Simulation summary

## CCHCH$_2$CCCHCHC/Ir(111)
rev-vdW-DF2 results
smallest bond length between C of the adsorbate and Ir of the surface: 1.94 angstrom
longest carbon-carbon bond length in the adsorbate: 1.51 angstrom

## the reaction Al(CH3)2* + CuI* → Al(CH3)2I* + Cu* on Cu(111)
r²SCAN+rVV10//rev-vdW-DF2 results
remark: this method puts whole depositions too far uphill
reaction energy for separately adsorbed reactants and products: -0.03 eV

## SiN* → N* + Si* step on silicon-terminated NbSi$_2$(10$\bar{1}$2)
RPBE//rev-vdW-DF2 results
remark: not checked against measurements; the surface itself rearranges
reaction energy for separately adsorbed reactants and products: 0.34 eV

## Si in Fd$\bar{3}$m, under uniaxial tension along [111], all other stress components relaxed
r2SCAN meta-GGA results
remark: on a k-mesh that may miss the band edges
calculated bandgap under a tensile strain of 12.5%: 0.26 eV
calculated bandgap under a tensile strain of 15%: 0.00 eV
calculated bandgap under a tensile strain of 17.5%: 0.00 eV
calculated bandgap under a tensile strain of 20%: 0.00 eV
calculated bandgap under a tensile strain of 22.5%: 0.00 eV

## amorphous HfO$_2$ surface at a coverage of 6.7 OH per nm², N atom (bonded to 2 H and C, and to Hf of the surface) of intact adsorbed BuNH2, surface concentration Γ = 0.84 nm⁻²
r²SCAN on r²SCAN+rVV10 geometries results
remark: one small patch, and a learned potential made the glass
ground-state QTAIM charge of N: -1.21 e
Bader atomic charge q(N) in the core-hole final state, hole charge counted: -1.24 e
number of electrons gained by the adsorbate on core-hole formation from Bader analysis, which overestimates the charge transfer: 0.15

## pristine W(110), reaction HfCp(NMe2)3 → C11H22HfN3* + H* (by C-H scission; HfCp(NMe2)3 = (cyclopentadienyl)tris(dimethylamido)hafnium) at a full inhibitor layer of 2,2,6,6-tetramethyl-3,5-heptanedione (enol) (bound by Hthd → C11H19O2* + ½ H2; 1.3 per nm²), surface cell area 1.48 nm²
r²SCAN+rVV10 results
remark: not checked against measurements
energy of the transition state with respect to the separated reactants: 0.33 eV
E$_a$ from the adsorbed state: 1.12 eV
E$_{TS}$(inhibited) − E$_{TS}$(uninhibited), each at its best site: 3.54 eV

## Si-Si bond cleavage in SiH(OH)$_2$-SiH$_3$ (a cluster model of silicon) by OH⁻ in aqueous solution, 3 added explicit waters, c(etchant) = 1 mol/L, along the associative path
ωB97M-V/SMD//B3LYP-D4 results
remark: this method missed its lab check
E$_{el}$(reactant complex) − E$_{el}$(separated reactants): -86.2 kJ mol⁻¹
relative electronic energy of TS1 (Si–O formation and H transfer, separated reactants set to zero): -46.7 kJ mol⁻¹
electronic energy of the first intermediate (adduct) relative to the separated reactants: -72.1 kJ mol⁻¹
E$_{el}$(TS2, Si–Si breaking) − E$_{el}$(separated reactants): -62.8 kJ mol⁻¹
electronic energy of the second intermediate (bond cleaved, new group on the central atom) relative to the separated reactants: -99.0 kJ mol⁻¹
ΔE$_{el}$ of the H-transfer transition state TS3 vs. separated reactants: -83.7 kJ mol⁻¹

## near-interface N vacancy in Al$_2$O$_3$/Al$_{0.25}$Ga$_{0.75}$N(0001), 6.1 Å into the Al0.25Ga0.75N from interface 2, the N face, (000-1), of Al0.25Ga0.75N against Al2O3, total charge +2, reaction: H in the N vacancy → the vacancy + H on a nearby anion
HISS results
remark: one path at one site in one model; not checked against measurements
E$_{TS}$ − E$_{IS}$: 2.55 eV

## gaseous CoH2Cl, name: chlorodihydridocobalt
binary-encounter-Bethe (BEB) theory on Hartree-Fock orbitals with an ωB97M-V threshold results
remark: not checked against measurements; its ionization threshold is unsure; Hartree-Fock's electronic state may differ from DFT's; a ground state's spin is unsure; a species has a lower, rearranged form
total ionisation cross section σ$_{ion}$ for 10 eV electrons: 0.113 Å²
total ionisation cross section σ$_{ion}$ for 12 eV electrons: 0.715 Å²
total ionisation cross section σ$_{ion}$ for 15 eV electrons: 1.79 Å²
total ionisation cross section σ$_{ion}$ for 20 eV electrons: 3.63 Å²
total ionisation cross section σ$_{ion}$ for 30 eV electrons: 5.94 Å²
total ionisation cross section σ$_{ion}$ for 50 eV electrons: 7.72 Å²

## NH$_2$/OH/NH-terminated amorphous Si$_2$N$_2$O (1.7, 3.4 and 3.4 groups/nm², respectively), reaction N-H* + PH2(tBu) → N-PH2* + isobutane (PH2(tBu) = (tert-butyl)phosphine), surface cell area 1.18 nm²
r²SCAN+rVV10 results
remark: this method missed its lab check on barriers; its edge-sharing tetrahedra may be unusually reactive; one patch of a glass that a learned potential made; the slab has a lower form
E$_a$ from the adsorbed state: 3.14 eV
energy of the transition state with respect to the separated reactants: 2.60 eV

## H adsorbed on Mo(110), H coverage 14.3 atoms/nm² (8 per cell), most weakly bound adatom at its most stable site, the rest staying adsorbed
rev-vdW-DF2 results
maximum host displacement Δr$_{max}$ due to all H atoms in the cell: 0.08 angstrom
substrate distortion energy E$_{dist}$ per cell from all hydrogen atoms combined: 0.13 eV

## parallel bilayer of PtSe2 in AbC CaB stacking, atomic planes listed from the bottom, A/B/C for anions and a/b/c for cations
rev-vdW-DF2 results
remark: not checked against measurements; sensitive to the choice of valence shells
ΔE$_{stack}$ vs. AbC AbC: 137.96 meV per unit cell
vdW gap d$_{vdW}$ (atomic plane to atomic plane): 3.680 angstrom

## substitutional N on the O site in amorphous In-Ga-O (In:Ga = 3:1), at an O position whose bonds measured 1.84 and 1.98 Å to Ga and 2.24 and 2.43 Å to In before the defect was created
HSE06 (relaxed in HSE06) results
remark: a learned potential made the glass; not checked against measurements, and a related check on crystals missed; one site in one model
reaction energy ΔE for V_O (charge +2) + ½N$_2$ → filled site (charge -1) with E$_F$ at the conduction band minimum (negative if favourable): 1.27 eV

## dissociation of adsorbed TaBr$_2$ into TaBr* and Br* on Al-terminated Al$_3$Ta(110)
harmonic transition-state theory on rev-vdW-DF2 results
remark: this method missed its lab check on barriers
200 °C forward rate constant, log10(k/s⁻¹): 5.2
300 °C forward rate constant, log10(k/s⁻¹): 6.4
400 °C forward rate constant, log10(k/s⁻¹): 7.3
log10 of the reverse rate constant in s⁻¹ at 300 °C, per site at unit coverages: 10.5

## wurtzite AlN with B on 16.7% of the cation sites, (0001) film at 0% biaxial strain, one quasi-random Al40B8N48 cell
r²SCAN+rVV10 results
unit-cell volume per cation site: 19.10 Å^3
c/a ratio: 1.604
mean wurtzite internal parameter u: 0.3813
mean in-plane stress (tensile positive): -0.1 GPa

## gaseous ZrF4(OH2)⁺, doublet, in loosely held pieces, cation of: aquatetrafluorozirconium
ωB97X-D3(BJ) results
remark: DFT may falsely share the charge between the ion's pieces
shortest Zr–F distance: 1.864 angstrom
zirconium–oxygen distance: 4.404 angstrom

## the gas-phase dissociative ionization e⁻ + SiF3(O2CH) → SiF2(O2CH) + F⁺ + 2 e⁻
ωB97M-V//ωB97X-D3(BJ) results
remark: not checked against measurements
0 K thermochemical threshold energy: 24.22 eV

## α-cristobalite SiO2(101) with 4.9 single silanols per nm², after adsorbing 3.7 HCl per nm², removal of one surface atom as H2O(g), 1.63 nm² cell
r²SCAN+rVV10 results
remark: not checked against measurements; an upper bound
removal energy at the easiest site found, with any ligands taken from the surface: 1.15 eV

## gaseous TeHBr, name: bromohydridotellurium
ωB97M-V//ωB97X-D3(BJ) results
remark: not checked against measurements
IE_v: 8.80 eV
IE_ad: 8.76 eV
VEA: 0.79 eV
adiabatic electron affinity E$_{ea}$: 1.85 eV
anion VDE: 2.76 eV

## hydrogenated amorphous silicon carbide (SiC:H) with 42% H (modelled as Si40C44H60), one N2 molecule, at one cell's bottleneck, in a ring of 12 Si and 12 C atoms, centred 1.37 Å from the nearest atom of the undisturbed glass, closest contact N to H 2.19 Å
r²SCAN+rVV10 results
remark: not checked against measurements; the glass is a bond-switching model
activation energy for permeation, from the gas phase to the top of the easiest path through the glass: 2.19 eV
migration energy E$_m$ (deepest site to the peak of the lowest-barrier path across the glass): 1.88 eV
zero-point vibrational energy correction to the permeation barrier height: 0.06 eV

## an extra Cd atom in hydrogenated amorphous silicon nitride (SiN:H) with 20% H, Fermi level at mid-gap
r²SCAN+rVV10 on r²SCAN geometries results
remark: not checked against measurements; the glass is a bond-switching model; no lower charge was tried
energetically favoured charge state: 0.00 e

## initially bare β-Si$_3$N$_4$(10$\bar{1}$0) surface after substitution of 3 F for each of 1.5 N atoms per nm², 1.32 nm² supercell
r²SCAN+rVV10 results
remark: a rebuilt layer, which a real surface needn't reach
Q$_{Bader}$ (mean, before modification) of surface Si that ends up bonded to 1 added F: 3.15 e
mean net atomic charge (Bader) after modification, surface Si with 1 added F neighbors: 3.25 e
average backbond length to N before the modification for surface Si bound to 1 of the added F (intact backbonds only): 1.727 angstrom
mean bond distance from surface Si carrying 1 added F to its back-bonded N neighbours, intact bonds, after modification: 1.710 angstrom

## gaseous GaMe2(SiCl3), name: dimethyl(trichlorosilyl)gallium
ωB97X-D3(BJ) results
Ga–C distance (center to ligand): 1.960 angstrom
gallium–silicon distance: 2.402 angstrom
θ(C–Ga–C): 127 degrees
minimum C-Ga-Si angle: 116 degrees
largest angle subtended at Ga by C and Si: 117 degrees

## a-TiO$_2$ with a surface OH coverage of 4.1 per nm², reaction O-H* + MoO2Cl2 → O-MoO2Cl* + HCl at a full inhibitor layer of 3-hexyne (bound by hexyne + H* → C6H11*; 2.7 per nm²), lateral cell area 1.46 nm², under 10 Pa of gas
transition-state theory on optB88-vdW//r²SCAN+rVV10 results
remark: not checked against measurements; an unconfirmed saddle; one patch of a glass that a learned potential made; the separated products may be too high; with estimated vibrations
log10 of net reaction events per site per second at 250 °C, disregarding competing reactions: 3.1
log10 of net reaction events per site per second at 400 °C, disregarding competing reactions: 2.8
log10 of net reaction events per site per second at 550 °C, disregarding competing reactions: 2.6

## O interstitial at the asymmetric 64° (8 $\bar{9}$ 1 12)/(3 2 $\bar{5}$ $\bar{1}$8) grain boundary in hcp Ru, stability rank 1 (of 159 sites, from the most stable down) by ML interatomic potential, 0.8 solute atoms per nm² of area
r2SCAN meta-GGA results
remark: not checked against measurements
segregation energy vs. lowest-energy bulk site in Ru (E$_{seg}$ < 0: bound): -2.79 eV

## the gas-phase reaction Al(C2H5)Br2 → Al(C2H5)Br + Br
a collision-limit estimate on ωB97M-V//PBE0-D3(BJ) with Lindemann falloff results
remark: not checked against measurements
decadic logarithm of the maximum rate coefficient in s⁻¹ at 300 °C in 100 Pa of N$_2$: -21.0

## gas-phase dissociative ionization e⁻ + HfCpMe2 → HfCpMe⁺ + CH3 + 2 e⁻
PBE0-D3(BJ)//ωB97X-D3(BJ) results
remark: not checked against measurements
0 K thermochemical threshold energy: 9.03 eV

## a-In$_2$O$_3$, O atom (bonded to 4 In; 3.21 Å from the defect) at interstitial H (charge -1; as H on metal; nearest metals In at 1.8 Å, In at 1.9 Å, In at 3.2 Å, In at 3.3 Å and In at 3.4 Å)
LAK on r²SCAN geometries results
remark: such values missed their lab check; a learned potential made the glass; usually not the lowest form at this charge; includes a lasting rearrangement of the glass
electric quadrupole coupling constant C_Q of the O-17 nucleus: -3.17 MHz

## gaseous AlMe2(OMe)⁺, doublet, cation of: methoxodimethylaluminium
ωB97X-D3(BJ) results
shortest Al–C bond length (central atom to ligand): 1.935 angstrom
longest Al(center)–C(ligand) distance: 2.188 angstrom
aluminum–oxygen distance: 1.616 angstrom
θ(C–Al–C): 105 degrees
minimum C-Al-O angle: 110 degrees
largest angle subtended at Al by C and O: 146 degrees

## divacancy formed by removing two neighbouring Te atoms from the same plane of a free-standing 2H-WTe$_2$ monolayer
rev-vdW-DF2 results
remark: not checked against measurements
formation energy in the neutral charge state (μ_Te from bulk Te): 4.55 eV

## reaction Al(CH2CHCH2)(N(CH3)2)* → Al(N(CH3)2)* + CH2CHCH2* on Al/Co-terminated CoAl(110)
harmonic transition-state theory on rev-vdW-DF2 results
remark: this method missed its lab check on barriers
200 °C forward rate constant, log10(k/s⁻¹): 11.8
300 °C forward rate constant, log10(k/s⁻¹): 12.3
400 °C forward rate constant, log10(k/s⁻¹): 12.6
log10 of the reverse rate constant in s⁻¹ at 300 °C, per site at unit coverages: 8.2

## Mn_Ti–V_O defect dipole at a (100) 180° ferroelectric domain wall in tetragonal PbTiO$_3$, with a and b clamped to SrTiO3, charge 0, defect at (0.5, 0.5, 0.5) and (0.5, 0.5, 0) of the non-polar parent's cell, one defect per 65 Å² of wall
LDA on r²SCAN+rVV10 geometries results
remark: not checked against measurements; the defect partly reverses its neighbours; the wall slides freely from some places; the wall is held partway through a step, so it depends on the defects' spacing
trapping energy of the defect at the domain wall, positive if attractive: 0.132 eV